Simulation summary

CdFe$_{2}$O$_{4}$ (cadmium ferrite) (Imma, no. 74), in the MgFe$_{2}$O$_{4}$ lattice | vdW-DF-cx | net spin moment: 0.02 μB/atom
GaCoSrO$_{6}$ (P$\bar{3}$1c, no. 163) | GGA-PBEsol | maximum site-projected spin moment: 1.344 Bohr magnetons
CdSnAs2 (Ama2) | r2SCAN meta-GGA | a: 8.692 angstrom | b lattice parameter: 8.669 angstrom | c: 12.13 angstrom | ρ: 5.536 g/cc | ⟨d$_{NN}$⟩: 2.609 angstrom; vs experiment: CdSnAs2 (chalcopyrite, I-42d): density 5.72 g/cm³
NbBiSr$_{2}$O$_{6}$ (C2/m, no. 12) | GGA-PBEsol | CBM effective mass: 0.47 m_0
AgAsF$_{4}$ (Pmn2$_{1}$, no. 31) | GGA-PBEsol | a: 3.402 angstrom | b lattice parameter: 6.073 angstrom | c: 7.436 angstrom | ρ: 5.593 g/cc | ⟨d$_{NN}$⟩: 2.072 angstrom
Hf2Ti2Al3 (P6/mmm), -1.5% uniaxial strain along [1-100] | SevenNet-l3i5 (machine-learned potential) | volume per atom: 18.0 A^3/atom
SnPb7Se4Te4 (Pm) | r2SCAN+rVV10 | computed E$_{gap}$: 0.55 eV
Au$_{3}$Nb (Pmmn, no. 59) | AM05 | N(E) within ~0.2 eV of E$_{F}$: 0.389 states/eV per atom
WMnCaO$_{6}$ (P312, no. 149) | DSH | computed E$_{gap}$: 4.42 eV
AlCuIrNb (P$\bar{4}$3m, no. 215) | r2SCAN meta-GGA | computed E$_{gap}$: 0.00 eV
Y2HgAl (P4/mmm), on the lattice of Y2ZnAl | GGA-PBEsol | bulk modulus B: 91 GPa
Pt$_{5}$Lu$_{2}$Si$_{2}$ (P4/mmm, no. 123) | HSEsol | volume per atom: 16.3 A^3/atom
NaCl-type zinc polonide | r2SCAN+SOC | computed E$_{gap}$: 0.00 eV
Zn$_{3}$Mg$_{3}$S$_{2}$Se$_{4}$ (P3m1, no. 156) | PET-MAD-S 1.6 (machine-learned potential) (remark: without LO-TO splitting) | top zone-centre optical mode: 386 cm^-1
Ga2SeS (R3m) | rev-vdW-DF2 | volume per atom: 23.3 A^3/atom
MoTiS$_{2}$Te$_{2}$ (P$\bar{6}$m2, no. 187), +1.5% biaxial strain parallel to (0001) | r2SCAN+rVV10 | net spin moment: 0.03 μB/atom
NiLaAs$_{2}$ (P4/nmm, no. 129) | optB88-vdW (remark: doubtful: it includes the strain energy of another functional's geometry) | formation energy per atom: -0.88 eV per atom
La2Rh2SiGeN2 (Imma), at 2.5 GPa | PBEsol+DMFT | largest screened d-shell local moment in the paramagnetic phase: 0.007 Bohr magnetons | largest instantaneous d-electron local moment: 1.166 Bohr magnetons | quasiparticle mass enhancement: 1.027
GaPtSr (P2$_{1}$3, no. 198) | PET-OMat-S (machine-learned potential) | formation energy per atom: -0.82 eV per atom
IrZnBr$_{6}$ (P$\bar{3}$, no. 147) | PET-OMAD-S (machine-learned potential) (remark: doubtful: the cells may differ in a second way, such as a distortion that only some of them made, so their differences needn't come from the stated change) | energy relative to the ordered R$\bar{3}$ structure: -22.65 meV/atom
Nb$_{2}$W$_{9}$ (C2/m, no. 12) | PET-OMAD-S (machine-learned potential) | volume per atom: 16.0 A^3/atom
PdCo$_{3}$Mn (Imm2, no. 44) | GGA-PBEsol (remark: doubtful) | maximum distance from Mn to its first-shell neighbors: 2.584 angstrom
Be$_{2}$SrNa$_{2}$F$_{8}$ (R$\bar{3}$m, no. 166) | PET-MAD-S 1.6 (machine-learned potential) | formation energy per atom: -3.58 eV per atom
HfAu$_{3}$NaTe$_{4}$ (P$\bar{4}$3m, no. 215) | HSE06 hybrid DFT (remark: doubtful: it includes the strain energy of another functional's geometry) | formation energy per atom: -0.56 eV per atom
Zn$_{2}$PbO$_{3}$ (Immm, no. 71) | optB88-vdW | θ$_{D}$ from elastic constants: 340.1 K
Nb$_{6}$Ta (I4/mmm, no. 139) | SG4 | N(E) within ~0.2 eV of E$_{F}$: 1.547 states/eV per atom
B-type yttrium oxide, P = 10 GPa | HSE06 hybrid DFT | computed minimum direct band gap: 5.971 eV | median optical transition energy: 11.04 eV; vs experiment: Y2O3 (cubic, Ia-3) at ambient pressure: band gap 5.6 eV
Al$_{2}$SnCo (Cmcm, no. 63) | GGA-PBEsol | volume per atom: 15.8 A^3/atom
ordered Mg$_{2}$PdGa$_{0.5}$Al$_{0.5}$ (P$\bar{6}$2m, no. 189) | GGA-PBEsol (remark: doubtful: the k-mesh, or the interpolation on it, may be too coarse) | N(E) within ~0.4 eV of E$_{F}$: 0.290 states/eV per atom
Hf3Zr2VN6 (P3m1) | HSE06 hybrid DFT | volume per atom: 11.2 A^3/atom
ZrInN$_{2}$ (P4/mmm, no. 123) | r2SCAN meta-GGA | N(E) within ~0.4 eV of E$_{F}$: 0.285 states/eV per atom
Pb$_{2}$Ag$_{2}$Sr (P4/nmm, no. 129), in the SrAg$_{2}$Sn$_{2}$ lattice | r2SCAN meta-GGA (remark: doubtful) | N(E) within ~0.2 eV of E$_{F}$: 0.466 states/eV per atom